| Crystal | Symmetry | Theory | Heat of formation [eV per atom] |
|---|---|---|---|
| Nb₂Al₂C | P6₃/mmc, hexagonal | DFT-r2SCAN | -0.4 |
| NiRh3O8 | Fmmm | DFT-r2SCAN | -0.9 |
| TlNb₃O₈ | Pmmn, orthorhombic | DFT-r2SCAN | -2.7 |
| TaAsO₄ | P2₁/c, monoclinic | DFT-r2SCAN | -2.3 |